Simulation summary

intermetallic TiNiAl₄ [No. 22] by r²SCAN → density 4.014 g cm⁻³, mean NN distance 2.635 angstrom, a-axis lattice constant 4.864 angstrom, lattice constant b 8.121 angstrom, cell length c 8.986 angstrom, average first-shell bond length around the Al site 2.802 angstrom
magnesium ruthenium cobalt carbide (MgRuCo₂C) [No. 123] by optPBE-vdW → magnetic moment 0.14 Bohr magnetons per atom
Bi3O4I [P4/mmm] by LAK → effective mass of electrons 0.26 m₀
cubic lead scandium niobate by HSE06 → density 8.048 g cm⁻³, mean NN distance 2.164 angstrom, a-axis lattice constant 8.118 angstrom, average nearest-neighbor distance at the 12-coordinate Pb site 2.871 angstrom
tin hafnium bromide (SnHfBr₆) [No. 12] by PET-OMat-S+D3(BJ) (machine-learned potential) → enthalpy of formation -1.44 eV atom⁻¹
Ga₃BP₄ [No. 121], under 3 GPa by r²SCAN → a-axis lattice constant 5.178 angstrom, cell length c 20.61 angstrom, density 4.132 g cm⁻³, mean NN distance 2.128 angstrom, minimum first-shell distance around P 2.003 angstrom, distance from P to its farthest first-shell neighbor 2.024 angstrom
ordered Zr₀.₅Ti₀.₅Te₂ [No. 10] by r2SCAN+D3(BJ) → minimum first-shell distance around Zr 2.872 angstrom, distance from Zr to its farthest first-shell neighbor 2.881 angstrom
LaTlSe2 [R-3m] by MACE-MPA-0 (machine-learned potential) → modulus of rigidity (Hill average) 18.37 GPa, polycrystalline Young's modulus (Hill) 46.79 GPa, c11 63.96 GPa, c12 20.24 GPa, c13 22.37 GPa, c33 53.31 GPa
sodium titanium selenide (NaTiSe₂) [No. 15] by HSE06 → theoretical band gap 1.08 eV
scandium pyrogermanate [No. 96] by r²SCAN → theoretical band gap 4.74 eV
ruthenium palladium nickel silicide (RuPd₄NiSi₃) [No. 38] by MACE-MPA-0 (machine-learned potential) → enthalpy of formation -0.59 eV atom⁻¹
Mg₂CdGeO₄ [No. 8] by r²SCAN → cell volume per atom 12.6 Å³/atom
silver indium bromide (Ag₂InBr₅) [No. 63] by GGA-PBEsol → effective mass of electrons 0.32 m₀
Sc₂CoSiGe [No. 12] by optB88-vdW → density of electronic states g(E) within roughly 0.2 eV on either side of the Fermi level 0.638 states/eV per atom
CsAsH [No. 12] by SCAN (remark: doubtful: it includes the strain energy of another functional's geometry) → enthalpy of formation -0.40 eV atom⁻¹
intermetallic HfZrCu₂Ga₂ [No. 164] by MGGAC → density of electronic states g(E) within roughly 0.4 eV on either side of the Fermi level 0.599 states/eV per atom
intermetallic IrAl₈ [No. 139], ε_biax = -2.25% in the (110) plane, all other strains zero by HSE06 → density of electronic states g(E) within roughly 0.2 eV on either side of the Fermi level 0.363 states/eV per atom, strain energy 13.81 meV atom⁻¹, direction-averaged in-plane stress σip (positive for tension) -6.898 GPa
ordered MgS₀.₅Te₀.₅ [No. 122] by LDA → cell volume per atom 27.1 Å³/atom
lead cadmium telluride (Pb₃CdTe₄) [No. 166], -1.2% (0001) biaxial strain by HSE12+SOC → theoretical band gap 0.44 eV
rhenium tetrachloride [No. 65] by r2SCAN+rVV10 (remark: doubtful: it relaxed to a cell whose proportions differ from the given one's by over 8%) → largest local magnetic moment (spin contribution) 2.248 μB
vanadium cobalt nickel silicide (V₂CoNi₂Si₄) [No. 156] by HSE06 → magnetic moment 0.27 Bohr magnetons per atom
Mn2CoInN [P4/mmm], +1% biaxial strain in the (001) plane by PET-OMat-S (machine-learned potential) → cell volume per atom 11.9 Å³/atom
AgPtCuAl5 [P4mm] by r²SCAN → cell volume per atom 15.0 Å³/atom
Ge8SiC7 [P3m1], at 1.5 GPa by LDA+SOC → theoretical band gap 0.00 eV